Simulation summary

crystal; method; shortest Ir–Ir interatomic distance [Å]
Σ99 (771)[1-10] symmetric tilt grain boundary in fcc Ir; r2SCAN; 2.40